Relaxed structures from a DFT study of Ni at the coincidence interface of Mo(110) with Ti(0001)

They can include metastable forms and reference structures, such as a clean host or a free molecule. Learned potentials proposed many of the starting structures, and made any amorphous part.

A periodic cell (Mo90NiTi56, net moment 2.6 μB), relaxed in r2SCAN with the first 29 atoms held:
147
Lattice="0 7.7175 0 -13.6428 0 0 -0.4604 0.2847 22.5876" pbc="T T T"
Ti -8.291 3.054 19.287
Ti -9.329 5.986 19.28
Ti -10.351 1.197 19.369
Ti -13.25 1.734 19.386
Ti -2.464 1.994 19.376
Ti -5.329 2.305 19.384
Ti -11.328 4.028 19.397
Ti -0.557 4.403 19.378
Ti -3.414 4.654 19.372
Ti -6.286 5.035 19.383
Ti -12.299 6.763 19.404
Ti -1.513 7.059 19.379
Ti -4.371 7.33 19.373
Ti -7.268 7.846 19.357
Mo -0.627 0.633 21.62
Mo -8.83 0.688 21.631
Mo -3.367 0.73 21.611
Mo -9.736 3.237 21.642
Mo -1.538 3.235 21.611
Mo -4.283 3.332 21.618
Mo -13.357 5.752 21.632
Mo -2.453 5.841 21.608
Mo -7.922 5.859 21.638
Mo -5.194 5.923 21.632
Mo -11.559 0.61 21.684
Mo -6.092 0.772 21.662
Mo -12.452 3.169 21.651
Mo -7.003 3.317 21.664
Mo -10.648 5.784 21.671
Mo -4.737 1.71 1.25
Mo -2.008 1.692 1.231
Mo -0.189 4.249 1.238
Mo -2.917 4.274 1.232
Mo -1.099 6.829 1.233
Mo -3.828 6.85 1.24
Mo -12.923 1.675 1.252
Mo -10.178 1.664 1.286
Mo -7.468 1.707 1.297
Mo -11.092 4.235 1.27
Mo -8.37 4.264 1.303
Mo -5.65 4.288 1.259
Mo -12.011 6.814 1.262
Mo -9.272 6.818 1.302
Mo -6.561 6.86 1.276
Mo -11.117 0.401 3.486
Mo -8.374 0.403 3.492
Mo -5.642 0.406 3.49
Mo -2.924 0.409 3.476
Mo -0.204 0.399 3.474
Mo -12.026 2.97 3.477
Mo -9.291 2.978 3.494
Mo -6.549 2.976 3.493
Mo -3.832 2.984 3.479
Mo -1.113 2.975 3.474
Mo -12.936 5.541 3.476
Mo -10.205 5.55 3.49
Mo -7.46 5.547 3.494
Mo -2.02 5.55 3.471
Mo -4.736 5.555 3.481
Mo -12.949 1.687 5.708
Mo -10.209 1.687 5.704
Mo -7.474 1.692 5.721
Mo -4.749 1.696 5.727
Mo -2.03 1.688 5.718
Mo -11.124 4.259 5.708
Mo -8.384 4.263 5.714
Mo -5.658 4.268 5.728
Mo -2.936 4.263 5.721
Mo -0.217 4.259 5.706
Mo -12.039 6.832 5.706
Mo -9.297 6.834 5.712
Mo -6.562 6.84 5.72
Mo -3.842 6.837 5.724
Mo -1.122 6.833 5.714
Mo -11.126 0.392 7.915
Mo -8.392 0.419 7.916
Mo -0.217 0.387 7.936
Mo -12.04 2.958 7.907
Mo -9.306 2.983 7.921
Mo -1.124 2.964 7.945
Mo -12.948 5.538 7.927
Mo -10.221 5.546 7.914
Mo -7.494 5.562 7.947
Mo -5.674 0.417 7.96
Mo -2.943 0.402 7.957
Mo -6.582 2.995 7.957
Mo -3.856 2.981 7.96
Mo -2.035 5.541 7.952
Mo -4.764 5.56 7.962
Mo -12.94 1.629 10.133
Mo -10.218 1.675 10.122
Mo -11.133 4.224 10.088
Mo -0.208 4.224 10.142
Mo -8.432 4.306 10.141
Mo -12.034 6.785 10.117
Mo -9.332 6.85 10.118
Mo -4.779 1.727 10.165
Mo -2.039 1.673 10.156
Mo -7.517 1.755 10.163
Mo -5.696 4.32 10.169
Mo -2.948 4.266 10.163
Mo -1.125 6.798 10.156
Mo -6.613 6.894 10.165
Mo -3.865 6.852 10.168
Ni -10.339 5.529 12.237
Ti -12.035 2.733 12.284
Ti -11.089 0.157 12.372
Ti -13.814 0.256 12.374
Ti -2.943 0.397 12.397
Ti -5.724 0.541 12.408
Ti -8.489 0.672 12.403
Ti -1.091 2.883 12.387
Ti -3.86 3.025 12.397
Ti -9.436 3.247 12.438
Ti -6.651 3.175 12.42
Ti -12.84 5.374 12.361
Ti -2.003 5.5 12.418
Ti -4.825 5.639 12.424
Ti -7.664 5.765 12.378
Ti -9.356 6.022 14.608
Ti -13.154 1.619 14.72
Ti -2.416 1.996 14.73
Ti -11.282 3.892 14.722
Ti -0.472 4.343 14.722
Ti -3.395 4.666 14.744
Ti -6.323 5.108 14.738
Ti -12.237 6.66 14.712
Ti -1.448 7.04 14.739
Ti -4.33 7.377 14.749
Ti -10.229 1.214 14.831
Ti -5.275 2.387 14.754
Ti -7.24 7.862 14.782
Ti -8.13 2.981 14.864
Ti -5.722 0.749 17.05
Ti -0.927 2.658 17.037
Ti -9.683 4.118 17.012
Ti -1.894 5.378 17.041
Ti -4.783 5.763 17.043
Ti -7.649 6.17 17.039
Ti -10.684 6.985 17.019
Ti -2.856 0.361 17.052
Ti -8.6 1.231 17.087
Ti -11.686 2.142 17.071
Ti -3.8 3.046 17.066
Ti -6.599 3.476 17.087
Ti -12.627 4.913 17.073
Ti -13.589 7.651 17.061

A periodic cell (Mo89NiTi56), relaxed in r2SCAN with the first 29 atoms held:
146
Lattice="0 7.7175 0 -13.6428 0 0 -0.4604 0.2847 22.5876" pbc="T T T"
Ti -8.291 3.054 19.287
Ti -9.329 5.986 19.28
Ti -10.351 1.197 19.369
Ti -13.25 1.734 19.386
Ti -2.464 1.994 19.376
Ti -5.329 2.305 19.384
Ti -11.328 4.028 19.397
Ti -0.557 4.403 19.378
Ti -3.414 4.654 19.372
Ti -6.286 5.035 19.383
Ti -12.299 6.763 19.404
Ti -1.513 7.059 19.379
Ti -4.371 7.33 19.373
Ti -7.268 7.846 19.357
Mo -0.627 0.633 21.62
Mo -8.83 0.688 21.631
Mo -3.367 0.73 21.611
Mo -9.736 3.237 21.642
Mo -1.538 3.235 21.611
Mo -4.283 3.332 21.618
Mo -13.357 5.752 21.632
Mo -2.453 5.841 21.608
Mo -7.922 5.859 21.638
Mo -5.194 5.923 21.632
Mo -11.559 0.61 21.684
Mo -6.092 0.772 21.662
Mo -12.452 3.169 21.651
Mo -7.003 3.317 21.664
Mo -10.648 5.784 21.671
Mo -1.997 1.695 1.236
Mo -2.907 4.275 1.236
Mo -0.177 4.251 1.243
Mo -1.088 6.832 1.237
Mo -3.816 6.852 1.244
Mo -12.911 1.677 1.254
Mo -10.168 1.668 1.288
Mo -7.458 1.711 1.3
Mo -4.726 1.711 1.254
Mo -11.081 4.239 1.272
Mo -8.361 4.268 1.307
Mo -5.64 4.289 1.262
Mo -12 6.817 1.266
Mo -9.263 6.822 1.304
Mo -6.551 6.863 1.28
Mo -11.097 0.406 3.494
Mo -8.357 0.411 3.499
Mo -5.622 0.411 3.492
Mo -2.903 0.412 3.482
Mo -0.183 0.401 3.481
Mo -12.006 2.973 3.486
Mo -9.274 2.984 3.5
Mo -6.529 2.983 3.496
Mo -3.809 2.99 3.484
Mo -1.09 2.978 3.48
Mo -12.916 5.542 3.481
Mo -10.187 5.555 3.497
Mo -7.442 5.554 3.496
Mo -4.716 5.561 3.488
Mo -1.995 5.553 3.481
Mo -12.915 1.694 5.722
Mo -10.183 1.697 5.721
Mo -7.448 1.701 5.725
Mo -4.715 1.702 5.729
Mo -1.994 1.692 5.726
Mo -11.097 4.272 5.72
Mo -8.353 4.271 5.709
Mo -5.626 4.278 5.728
Mo -2.9 4.269 5.726
Mo -0.175 4.261 5.73
Mo -12.012 6.841 5.709
Mo -9.27 6.839 5.72
Mo -3.808 6.844 5.728
Mo -1.088 6.836 5.723
Mo -6.543 6.854 5.735
Mo -11.082 0.391 7.926
Mo -8.399 0.456 7.946
Mo -11.964 2.945 7.947
Mo -9.279 3.01 7.917
Mo -12.898 5.532 7.945
Mo -10.182 5.558 7.911
Mo -7.462 5.587 7.942
Mo -5.632 0.43 7.955
Mo -2.898 0.408 7.971
Mo -0.166 0.39 7.959
Mo -6.545 3.009 7.95
Mo -3.811 2.991 7.969
Mo -1.079 2.969 7.959
Mo -1.991 5.547 7.968
Mo -4.72 5.57 7.965
Mo -12.92 1.614 10.106
Ni -10.167 1.72 10.091
Mo -7.435 1.789 10.093
Mo -13.788 4.194 10.143
Mo -8.391 4.287 10.133
Mo -11.964 6.834 10.142
Mo -9.272 6.853 10.149
Mo -6.573 6.93 10.134
Mo -4.724 1.746 10.169
Mo -1.997 1.662 10.174
Mo -11.082 4.273 10.15
Mo -2.899 4.259 10.176
Mo -5.65 4.353 10.156
Mo -1.068 6.77 10.171
Mo -3.823 6.868 10.174
Ti -8.71 1.151 12.272
Ti -11.672 2.212 12.305
Ti -2.895 0.383 12.412
Ti -5.766 0.646 12.4
Ti -0.963 2.76 12.409
Ti -3.835 3.042 12.409
Ti -6.705 3.314 12.374
Ti -12.714 5.031 12.41
Ti -1.937 5.439 12.411
Ti -4.805 5.69 12.405
Ti -7.682 6.073 12.399
Ti -13.647 7.796 12.4
Ti -9.667 4.138 12.537
Ti -10.713 6.982 12.553
Ti -7.373 0.27 14.665
Ti -10.33 1.098 14.655
Ti -13.21 1.593 14.719
Ti -2.465 2.009 14.728
Ti -5.356 2.454 14.711
Ti -8.279 3.038 14.702
Ti -11.363 3.818 14.704
Ti -0.564 4.314 14.743
Ti -3.443 4.717 14.733
Ti -6.368 5.198 14.687
Ti -12.323 6.562 14.75
Ti -1.509 7.035 14.724
Ti -4.416 7.425 14.723
Ti -9.289 5.922 14.762
Ti -2.885 0.36 17.047
Ti -5.766 0.78 17.032
Ti -6.689 3.508 17.033
Ti -9.685 4.115 17.049
Ti -1.913 5.38 17.047
Ti -4.801 5.764 17.049
Ti -8.653 1.279 17.053
Ti -11.666 2.111 17.07
Ti -0.946 2.648 17.053
Ti -3.835 3.06 17.053
Ti -12.622 4.887 17.087
Ti -7.626 6.247 17.056
Ti -10.712 7.026 17.069
Ti -13.628 7.637 17.073

A periodic cell (Mo89NiTi56), relaxed in r2SCAN with the first 29 atoms held:
146
Lattice="0 7.7175 0 -13.6428 0 0 -0.4604 0.2847 22.5876" pbc="T T T"
Ti -8.291 3.054 19.287
Ti -9.329 5.986 19.28
Ti -10.351 1.197 19.369
Ti -13.25 1.734 19.386
Ti -2.464 1.994 19.376
Ti -5.329 2.305 19.384
Ti -11.328 4.028 19.397
Ti -0.557 4.403 19.378
Ti -3.414 4.654 19.372
Ti -6.286 5.035 19.383
Ti -12.299 6.763 19.404
Ti -1.513 7.059 19.379
Ti -4.371 7.33 19.373
Ti -7.268 7.846 19.357
Mo -0.627 0.633 21.62
Mo -8.83 0.688 21.631
Mo -3.367 0.73 21.611
Mo -9.736 3.237 21.642
Mo -1.538 3.235 21.611
Mo -4.283 3.332 21.618
Mo -13.357 5.752 21.632
Mo -2.453 5.841 21.608
Mo -7.922 5.859 21.638
Mo -5.194 5.923 21.632
Mo -11.559 0.61 21.684
Mo -6.092 0.772 21.662
Mo -12.452 3.169 21.651
Mo -7.003 3.317 21.664
Mo -10.648 5.784 21.671
Mo -1.997 1.697 1.236
Mo -2.907 4.277 1.236
Mo -0.177 4.255 1.242
Mo -1.088 6.833 1.238
Mo -3.816 6.855 1.244
Mo -12.911 1.679 1.255
Mo -10.167 1.671 1.288
Mo -7.457 1.714 1.299
Mo -4.726 1.713 1.253
Mo -11.081 4.241 1.273
Mo -8.361 4.271 1.306
Mo -5.64 4.293 1.263
Mo -11.998 6.819 1.265
Mo -9.261 6.826 1.305
Mo -6.551 6.866 1.28
Mo -11.096 0.411 3.494
Mo -8.356 0.415 3.499
Mo -5.622 0.418 3.494
Mo -2.902 0.419 3.482
Mo -0.181 0.407 3.481
Mo -12.005 2.978 3.484
Mo -9.272 2.989 3.5
Mo -6.529 2.989 3.495
Mo -3.81 2.995 3.485
Mo -1.089 2.982 3.481
Mo -12.915 5.549 3.482
Mo -10.185 5.561 3.5
Mo -7.441 5.56 3.498
Mo -4.715 5.565 3.486
Mo -1.997 5.558 3.48
Mo -12.91 1.698 5.727
Mo -10.181 1.706 5.716
Mo -7.444 1.711 5.718
Mo -4.717 1.711 5.73
Mo -1.994 1.699 5.724
Mo -11.098 4.276 5.71
Mo -8.356 4.278 5.725
Mo -5.634 4.29 5.739
Mo -2.903 4.275 5.726
Mo -0.181 4.274 5.719
Mo -12.004 6.849 5.722
Mo -9.265 6.849 5.72
Mo -1.087 6.843 5.724
Mo -6.537 6.857 5.729
Mo -3.808 6.85 5.728
Mo -11.048 0.394 7.939
Mo -8.361 0.465 7.92
Mo -11.986 2.974 7.923
Mo -9.282 3.013 7.924
Mo -12.896 5.539 7.946
Mo -10.18 5.572 7.929
Mo -5.633 0.44 7.962
Mo -2.902 0.418 7.97
Mo -0.167 0.4 7.95
Mo -6.546 3.022 7.953
Mo -3.812 2.998 7.969
Mo -1.084 2.978 7.958
Mo -7.485 5.62 7.961
Mo -4.724 5.581 7.965
Mo -1.989 5.554 7.967
Mo -12.897 1.644 10.111
Mo -7.487 1.751 10.128
Mo -13.806 4.19 10.146
Mo -8.367 4.342 10.121
Mo -12.011 6.806 10.118
Ni -9.243 6.935 10.096
Mo -6.544 6.949 10.125
Mo -10.177 1.747 10.162
Mo -1.987 1.659 10.172
Mo -4.739 1.757 10.167
Mo -11.049 4.309 10.162
Mo -2.91 4.267 10.174
Mo -5.667 4.351 10.151
Mo -1.085 6.783 10.166
Mo -3.814 6.865 10.176
Ti -7.723 6.05 12.292
Ti -10.629 6.936 12.342
Ti -2.883 0.384 12.413
Ti -5.752 0.631 12.386
Ti -11.715 2.145 12.437
Ti -0.974 2.752 12.407
Ti -3.845 3.033 12.405
Ti -6.706 3.336 12.392
Ti -12.679 5.021 12.412
Ti -1.943 5.43 12.411
Ti -4.815 5.69 12.407
Ti -13.651 7.755 12.408
Ti -8.648 1.197 12.468
Ti -9.645 3.982 12.513
Ti -7.319 0.201 14.69
Ti -10.338 1.006 14.696
Ti -13.26 1.579 14.748
Ti -2.476 2.007 14.731
Ti -5.378 2.433 14.699
Ti -8.279 3.023 14.734
Ti -11.348 3.796 14.722
Ti -0.552 4.312 14.731
Ti -3.449 4.699 14.73
Ti -6.391 5.18 14.674
Ti -9.321 5.929 14.653
Ti -12.272 6.577 14.716
Ti -1.505 7.013 14.728
Ti -4.394 7.425 14.729
Ti -2.871 0.355 17.047
Ti -5.758 0.775 17.036
Ti -6.671 3.5 17.044
Ti -9.69 4.14 17.049
Ti -1.916 5.368 17.047
Ti -4.81 5.768 17.038
Ti -7.647 6.226 17.041
Ti -8.659 1.267 17.066
Ti -11.651 2.095 17.078
Ti -0.948 2.653 17.056
Ti -3.844 3.047 17.052
Ti -12.632 4.879 17.08
Ti -10.698 6.996 17.056
Ti -13.616 7.622 17.071

A periodic cell (Mo89NiTi56), relaxed in r2SCAN with the first 29 atoms held:
146
Lattice="0 7.7175 0 -13.6428 0 0 -0.4604 0.2847 22.5876" pbc="T T T"
Ti -8.291 3.054 19.287
Ti -9.329 5.986 19.28
Ti -10.351 1.197 19.369
Ti -13.25 1.734 19.386
Ti -2.464 1.994 19.376
Ti -5.329 2.305 19.384
Ti -11.328 4.028 19.397
Ti -0.557 4.403 19.378
Ti -3.414 4.654 19.372
Ti -6.286 5.035 19.383
Ti -12.299 6.763 19.404
Ti -1.513 7.059 19.379
Ti -4.371 7.33 19.373
Ti -7.268 7.846 19.357
Mo -0.627 0.633 21.62
Mo -8.83 0.688 21.631
Mo -3.367 0.73 21.611
Mo -9.736 3.237 21.642
Mo -1.538 3.235 21.611
Mo -4.283 3.332 21.618
Mo -13.357 5.752 21.632
Mo -2.453 5.841 21.608
Mo -7.922 5.859 21.638
Mo -5.194 5.923 21.632
Mo -11.559 0.61 21.684
Mo -6.092 0.772 21.662
Mo -12.452 3.169 21.651
Mo -7.003 3.317 21.664
Mo -10.648 5.784 21.671
Mo -1.997 1.696 1.235
Mo -2.908 4.277 1.237
Mo -0.178 4.253 1.243
Mo -1.088 6.833 1.238
Mo -3.816 6.853 1.243
Mo -12.912 1.679 1.253
Mo -10.167 1.669 1.289
Mo -7.459 1.713 1.298
Mo -4.727 1.712 1.255
Mo -11.08 4.239 1.272
Mo -8.36 4.269 1.308
Mo -5.64 4.291 1.263
Mo -11.999 6.818 1.266
Mo -9.261 6.824 1.305
Mo -6.551 6.865 1.279
Mo -11.097 0.409 3.491
Mo -8.355 0.412 3.5
Mo -5.622 0.416 3.491
Mo -2.904 0.417 3.483
Mo -0.181 0.403 3.482
Mo -12.005 2.977 3.487
Mo -9.271 2.989 3.501
Mo -6.529 2.986 3.497
Mo -3.809 2.992 3.483
Mo -1.091 2.981 3.48
Mo -12.913 5.547 3.481
Mo -10.185 5.558 3.499
Mo -7.441 5.557 3.5
Mo -4.716 5.565 3.489
Mo -1.997 5.558 3.48
Mo -12.916 1.701 5.715
Mo -10.182 1.698 5.71
Mo -7.446 1.707 5.731
Mo -4.725 1.712 5.74
Mo -1.997 1.697 5.724
Mo -11.091 4.274 5.722
Mo -8.351 4.276 5.721
Mo -5.626 4.281 5.731
Mo -2.903 4.273 5.727
Mo -0.182 4.271 5.72
Mo -11.999 6.84 5.727
Mo -9.268 6.848 5.714
Mo -3.809 6.85 5.73
Mo -1.088 6.839 5.723
Mo -6.536 6.857 5.727
Mo -11.079 0.409 7.911
Mo -8.373 0.443 7.939
Mo -0.171 0.398 7.95
Mo -11.989 2.969 7.921
Mo -9.285 3.007 7.935
Mo -12.895 5.538 7.944
Mo -10.138 5.549 7.946
Mo -7.444 5.607 7.922
Mo -5.634 0.442 7.966
Mo -2.902 0.414 7.969
Mo -6.574 3.041 7.975
Mo -3.814 2.998 7.97
Mo -1.08 2.976 7.956
Mo -4.725 5.575 7.97
Mo -1.992 5.554 7.967
Mo -12.908 1.638 10.116
Mo -7.458 1.797 10.12
Mo -13.821 4.199 10.146
Ni -8.312 4.357 10.089
Mo -5.637 4.357 10.147
Mo -11.982 6.821 10.128
Mo -9.269 6.896 10.145
Mo -6.586 6.899 10.146
Mo -4.75 1.746 10.163
Mo -1.995 1.661 10.171
Mo -10.148 1.768 10.152
Mo -11.09 4.278 10.15
Mo -2.898 4.258 10.177
Mo -1.071 6.779 10.164
Mo -3.823 6.866 10.175
Ti -6.737 3.313 12.319
Ti -9.598 4.027 12.326
Ti -2.891 0.379 12.407
Ti -5.751 0.637 12.398
Ti -8.62 1.092 12.398
Ti -11.692 2.187 12.438
Ti -0.98 2.75 12.41
Ti -3.853 3.03 12.407
Ti -12.688 5.018 12.411
Ti -1.929 5.436 12.416
Ti -4.798 5.679 12.392
Ti -7.671 6.075 12.403
Ti -13.658 7.773 12.399
Ti -10.685 6.952 12.501
Ti -8.313 3.052 14.647
Ti -7.33 0.22 14.697
Ti -10.317 1.031 14.715
Ti -13.24 1.588 14.737
Ti -2.477 2.002 14.729
Ti -5.393 2.432 14.694
Ti -11.305 3.836 14.701
Ti -0.544 4.302 14.735
Ti -3.433 4.707 14.738
Ti -6.354 5.158 14.684
Ti -9.297 5.873 14.703
Ti -12.322 6.571 14.743
Ti -1.511 7.025 14.729
Ti -4.41 7.418 14.719
Ti -2.882 0.351 17.046
Ti -5.75 0.774 17.042
Ti -3.85 3.055 17.045
Ti -6.695 3.498 17.024
Ti -9.674 4.117 17.041
Ti -1.906 5.371 17.045
Ti -4.804 5.768 17.042
Ti -7.645 6.233 17.048
Ti -8.651 1.292 17.059
Ti -11.666 2.103 17.076
Ti -0.951 2.649 17.056
Ti -12.624 4.878 17.081
Ti -10.691 6.993 17.06
Ti -13.62 7.635 17.075

A periodic cell (Mo89NiTi56), relaxed in r2SCAN with the first 29 atoms held:
146
Lattice="0 7.7175 0 -13.6428 0 0 -0.4604 0.2847 22.5876" pbc="T T T"
Ti -8.291 3.054 19.287
Ti -9.329 5.986 19.28
Ti -10.351 1.197 19.369
Ti -13.25 1.734 19.386
Ti -2.464 1.994 19.376
Ti -5.329 2.305 19.384
Ti -11.328 4.028 19.397
Ti -0.557 4.403 19.378
Ti -3.414 4.654 19.372
Ti -6.286 5.035 19.383
Ti -12.299 6.763 19.404
Ti -1.513 7.059 19.379
Ti -4.371 7.33 19.373
Ti -7.268 7.846 19.357
Mo -0.627 0.633 21.62
Mo -8.83 0.688 21.631
Mo -3.367 0.73 21.611
Mo -9.736 3.237 21.642
Mo -1.538 3.235 21.611
Mo -4.283 3.332 21.618
Mo -13.357 5.752 21.632
Mo -2.453 5.841 21.608
Mo -7.922 5.859 21.638
Mo -5.194 5.923 21.632
Mo -11.559 0.61 21.684
Mo -6.092 0.772 21.662
Mo -12.452 3.169 21.651
Mo -7.003 3.317 21.664
Mo -10.648 5.784 21.671
Mo -1.996 1.69 1.237
Mo -0.176 4.247 1.244
Mo -2.906 4.27 1.235
Mo -3.815 6.847 1.245
Mo -1.087 6.826 1.238
Mo -12.911 1.672 1.256
Mo -10.166 1.661 1.288
Mo -7.457 1.705 1.3
Mo -4.726 1.706 1.254
Mo -11.08 4.232 1.272
Mo -8.359 4.262 1.308
Mo -5.639 4.286 1.261
Mo -11.999 6.812 1.265
Mo -9.261 6.817 1.306
Mo -6.551 6.858 1.277
Mo -11.095 0.396 3.495
Mo -8.353 0.4 3.501
Mo -5.619 0.403 3.491
Mo -2.9 0.404 3.481
Mo -0.18 0.392 3.482
Mo -12.002 2.964 3.486
Mo -9.27 2.974 3.5
Mo -6.527 2.972 3.497
Mo -3.807 2.981 3.485
Mo -1.089 2.97 3.481
Mo -12.911 5.532 3.485
Mo -10.185 5.545 3.496
Mo -7.438 5.542 3.499
Mo -1.995 5.547 3.481
Mo -4.713 5.553 3.485
Mo -12.914 1.682 5.72
Mo -10.175 1.682 5.722
Mo -7.437 1.687 5.723
Mo -4.713 1.687 5.728
Mo -1.993 1.679 5.726
Mo -11.083 4.247 5.731
Mo -0.177 4.249 5.723
Mo -8.353 4.258 5.714
Mo -5.623 4.265 5.728
Mo -2.9 4.257 5.728
Mo -12.004 6.826 5.717
Mo -9.265 6.823 5.71
Mo -6.533 6.835 5.734
Mo -3.814 6.835 5.737
Mo -1.087 6.821 5.724
Mo -11.077 0.376 7.912
Mo -8.374 0.412 7.941
Mo -11.978 2.941 7.938
Mo -6.527 3.005 7.921
Mo -12.896 5.515 7.947
Mo -10.166 5.536 7.913
Mo -7.456 5.563 7.944
Mo -5.659 0.439 7.981
Mo -2.901 0.396 7.97
Mo -0.166 0.377 7.951
Mo -9.226 2.958 7.953
Mo -3.811 2.972 7.97
Mo -1.08 2.955 7.962
Mo -1.989 5.531 7.967
Mo -4.72 5.557 7.969
Mo -12.915 1.605 10.13
Ni -7.383 1.747 10.089
Mo -11.064 4.237 10.148
Mo -8.353 4.29 10.137
Mo -5.671 4.283 10.149
Mo -11.993 6.774 10.12
Mo -9.236 6.896 10.144
Mo -6.546 6.907 10.128
Mo -1.982 1.638 10.175
Mo -10.173 1.697 10.159
Mo -4.72 1.735 10.155
Mo -13.801 4.17 10.155
Mo -2.906 4.245 10.175
Mo -3.832 6.842 10.167
Mo -1.078 6.763 10.168
Ti -5.792 0.639 12.336
Ti -8.644 1.281 12.303
Ti -2.915 0.375 12.41
Ti -11.731 2.278 12.423
Ti -0.987 2.769 12.417
Ti -3.858 3.025 12.39
Ti -6.73 3.373 12.379
Ti -12.718 5.076 12.405
Ti -1.952 5.438 12.409
Ti -4.814 5.69 12.397
Ti -7.678 6.087 12.374
Ti -13.676 7.792 12.407
Ti -9.721 4.189 12.522
Ti -10.706 7.11 12.478
Ti -7.364 0.301 14.648
Ti -10.333 1.112 14.707
Ti -13.248 1.599 14.741
Ti -2.483 2.022 14.734
Ti -5.391 2.449 14.684
Ti -8.311 3.09 14.692
Ti -11.38 3.858 14.746
Ti -0.566 4.331 14.735
Ti -3.46 4.722 14.723
Ti -6.377 5.21 14.682
Ti -9.326 5.984 14.73
Ti -12.309 6.6 14.738
Ti -1.525 7.035 14.726
Ti -4.44 7.443 14.707
Ti -2.893 0.368 17.043
Ti -5.769 0.79 17.024
Ti -3.855 3.067 17.045
Ti -6.692 3.516 17.03
Ti -1.925 5.38 17.048
Ti -4.807 5.78 17.045
Ti -7.64 6.262 17.041
Ti -8.657 1.298 17.05
Ti -11.673 2.122 17.083
Ti -0.954 2.665 17.054
Ti -9.686 4.144 17.05
Ti -12.645 4.907 17.09
Ti -10.715 7.029 17.067
Ti -13.634 7.647 17.074

A periodic cell (Mo89NiTi56), relaxed in r2SCAN with the first 29 atoms held:
146
Lattice="0 7.7175 0 -13.6428 0 0 -0.4604 0.2847 22.5876" pbc="T T T"
Ti -8.291 3.054 19.287
Ti -9.329 5.986 19.28
Ti -10.351 1.197 19.369
Ti -13.25 1.734 19.386
Ti -2.464 1.994 19.376
Ti -5.329 2.305 19.384
Ti -11.328 4.028 19.397
Ti -0.557 4.403 19.378
Ti -3.414 4.654 19.372
Ti -6.286 5.035 19.383
Ti -12.299 6.763 19.404
Ti -1.513 7.059 19.379
Ti -4.371 7.33 19.373
Ti -7.268 7.846 19.357
Mo -0.627 0.633 21.62
Mo -8.83 0.688 21.631
Mo -3.367 0.73 21.611
Mo -9.736 3.237 21.642
Mo -1.538 3.235 21.611
Mo -4.283 3.332 21.618
Mo -13.357 5.752 21.632
Mo -2.453 5.841 21.608
Mo -7.922 5.859 21.638
Mo -5.194 5.923 21.632
Mo -11.559 0.61 21.684
Mo -6.092 0.772 21.662
Mo -12.452 3.169 21.651
Mo -7.003 3.317 21.664
Mo -10.648 5.784 21.671
Mo -1.998 1.697 1.235
Mo -2.908 4.277 1.236
Mo -0.178 4.253 1.242
Mo -1.089 6.833 1.237
Mo -3.817 6.854 1.244
Mo -12.913 1.679 1.253
Mo -10.169 1.67 1.288
Mo -7.459 1.713 1.3
Mo -4.728 1.713 1.254
Mo -11.083 4.24 1.272
Mo -8.362 4.27 1.307
Mo -5.641 4.292 1.263
Mo -12 6.819 1.265
Mo -9.263 6.825 1.304
Mo -6.552 6.864 1.279
Mo -11.1 0.409 3.492
Mo -8.359 0.414 3.495
Mo -5.625 0.415 3.494
Mo -2.904 0.415 3.482
Mo -0.186 0.403 3.478
Mo -12.007 2.977 3.486
Mo -9.276 2.989 3.499
Mo -6.533 2.985 3.497
Mo -3.812 2.991 3.485
Mo -1.094 2.98 3.479
Mo -12.918 5.546 3.481
Mo -10.191 5.558 3.499
Mo -7.443 5.557 3.497
Mo -4.717 5.564 3.488
Mo -1.999 5.557 3.479
Mo -12.924 1.699 5.709
Mo -10.186 1.698 5.717
Mo -7.455 1.712 5.731
Mo -4.719 1.708 5.729
Mo -1.997 1.697 5.725
Mo -11.103 4.275 5.719
Mo -8.363 4.277 5.722
Mo -5.629 4.283 5.73
Mo -2.904 4.273 5.727
Mo -0.184 4.27 5.721
Mo -12.012 6.848 5.72
Mo -9.268 6.847 5.707
Mo -3.809 6.849 5.728
Mo -1.085 6.836 5.732
Mo -6.54 6.856 5.727
Mo -11.092 0.406 7.913
Mo -8.381 0.447 7.932
Mo -12 2.956 7.922
Mo -9.317 3.027 7.936
Mo -6.547 3.013 7.948
Mo -10.191 5.573 7.919
Mo -7.464 5.595 7.944
Mo -5.632 0.438 7.958
Mo -2.903 0.416 7.971
Mo -0.171 0.394 7.954
Mo -3.811 2.995 7.97
Mo -1.081 2.974 7.964
Mo -12.88 5.518 7.958
Mo -4.724 5.577 7.966
Mo -1.991 5.551 7.966
Mo -12.877 1.677 10.136
Mo -7.476 1.794 10.114
Mo -13.817 4.191 10.128
Ni -11.097 4.245 10.082
Mo -8.34 4.362 10.089
Mo -11.995 6.818 10.128
Mo -6.56 6.952 10.143
Mo -10.18 1.701 10.159
Mo -1.982 1.662 10.176
Mo -4.737 1.76 10.169
Mo -2.911 4.272 10.176
Mo -5.638 4.354 10.161
Mo -1.054 6.788 10.158
Mo -9.307 6.853 10.151
Mo -3.814 6.87 10.174
Ti -9.68 3.976 12.285
Ti -12.633 5.015 12.302
Ti -2.882 0.384 12.409
Ti -5.752 0.638 12.401
Ti -8.649 1.127 12.417
Ti -0.953 2.771 12.4
Ti -3.836 3.037 12.412
Ti -6.707 3.325 12.392
Ti -1.906 5.44 12.407
Ti -4.782 5.697 12.407
Ti -7.662 6.025 12.377
Ti -13.668 7.763 12.402
Ti -11.698 2.137 12.507
Ti -10.69 7.016 12.535
Ti -7.339 0.241 14.696
Ti -13.247 1.565 14.748
Ti -2.461 2.012 14.728
Ti -5.374 2.431 14.711
Ti -8.336 3.066 14.666
Ti -11.309 3.85 14.656
Ti -0.514 4.302 14.714
Ti -3.424 4.707 14.73
Ti -6.33 5.19 14.702
Ti -9.282 5.865 14.707
Ti -12.328 6.554 14.719
Ti -1.515 7.022 14.736
Ti -4.401 7.426 14.729
Ti -10.297 1.025 14.754
Ti -2.876 0.359 17.046
Ti -5.751 0.765 17.044
Ti -3.845 3.055 17.05
Ti -6.696 3.499 17.03
Ti -9.674 4.112 17.041
Ti -1.902 5.363 17.042
Ti -4.789 5.767 17.049
Ti -7.646 6.239 17.045
Ti -8.64 1.29 17.071
Ti -11.667 2.112 17.084
Ti -0.95 2.648 17.056
Ti -12.622 4.877 17.071
Ti -10.693 6.983 17.061
Ti -13.61 7.629 17.077
